Simulation summary

Sc4C (P-3m1)
functional: r²SCAN+rVV10
mean atomic volume: 20.8 Å³ per atom

tetragonal Hf8N5 (P-4m2), (001) surface
functional: r2SCAN
r²SCAN adsorption energy E_ads of molecularly adsorbed H2O: -0.66 eV

monoclinic Ca3CuSr (P21/m), (101) surface
functional: r2SCAN
surface energy γ: 0.40 J m⁻²

cubic ordered Mg0.75Zn0.25Se (P-43m), carriers: holes
functional: PBEsol, with HSE06's band energies
μp along the axis of maximum hole mobility, from full matrix elements: 21 cm²/Vs
hole mobility weighted by the density-of-states effective mass to the power 3/2: 51 cm²/Vs
momentum relaxation time τm for holes: 14 fs
thermopower magnitude at a hole density of 10¹⁸ cm⁻³ from the same model: 520 μV K⁻¹
acoustic-phonon contribution to the hole resistivity, to the nearest 5%: 15 %
hole density-of-states effective mass (HSE06 bands): 1.78 m_e

Fe2CrAl (Fm-3m)
functional: r2SCAN
mean atomic volume: 12.1 Å³ per atom

CGaTa2 MAX phase (P63/mmc)
functional: r²SCAN+rVV10
shear modulus: 124 GPa
Young's modulus of elasticity: 312 GPa

monoclinic Ba2CoO5Y (P21/c)
functional: r2SCAN
K0: 88 GPa

orthorhombic BNi3Sr (Imma)
functional: r²SCAN+rVV10
E_f: -0.20 eV atom⁻¹

hexagonal RhTiZn (P63/mmc)
functional: r2SCAN
E_f: -0.54 eV atom⁻¹

ZnZrF6 (R-3)
functional: HSE06
calculated energy band gap: 8.51 eV

tetragonal InSe3Tb4 (I4/mmm)
functional: r²SCAN+rVV10
shear modulus: 45 GPa
Young's modulus of elasticity: 113 GPa

Pd3P2S8 (P-3m1)
functional: HSE06
calculated direct gap Eg^dir: 2.79 eV
calculated E_gap with SO coupling: 2.54 eV
measured: optical gap = 2.2 eV (trigonal, approximate)

Bi2CoTcO6 (C2/c)
functional: r²SCAN+U
largest local moment: 2.60 μB
net magnetization: 0.00 T
energy of the lowest non-ferromagnetic order relative to the ferromagnetic state: -31 meV per magnetic atom

monoclinic SiC6As2H18Cl4 (P21/c)
functional: r2SCAN
electronic dielectric permittivity εel (r2SCAN meta-GGA): 2.86

triclinic Ca7KO16 (P1)
functional: r²SCAN0
mean atomic volume: 12.7 Å³ per atom

tetragonal Ni4YZn8 (I4/mmm)
functional: r2SCAN
volumetric mass density: 7.89 g/cm³
formation energy with respect to competing phases: 15 meV/atom
E_coh per atom: 2.96 eV atom⁻¹
total density of states (TDOS) at EF: 0.50 per eV per atom